| crystal | space group | system | functional | theoretical energy gap [eV] | expt. |
|---|---|---|---|---|---|
| VN | I4/mmm | on the lattice of CrN | HSEsol | 0.0 | unstrained VN (NaCl type, Fm-3m): band gap 0 eV (a metal, no gap) |